DFT results

Crystal  Symmetry  System  Method  r2SCAN-calculated lowest optical vibrational frequency at Γ (minus sign for imaginary modes) [cm⁻¹]  Highest zone-centre mode frequency from r²SCAN, neglecting LO–TO splitting [cm⁻¹]  Lowest wavenumber of the cell-doubling phonons calculated with r2SCAN (negative if imaginary) [cm⁻¹]  r2SCAN imaginary soft-mode frequency (most negative value, 0 if none) [cm⁻¹]  Maximum phonon energy ħω_max (r²SCAN) [cm⁻¹]  Mean phonon wavenumber at the r²SCAN level [cm⁻¹]
monoclinic PtNiP₄  P2₁/c, monoclinic  element: Pt  r²SCAN, harmonic  126  514  90  0  531  303
cubic Sn₃CoF₃  Im3̄, cubic  element: Sn  r²SCAN+rVV10, harmonic  58  344  52  0  347  176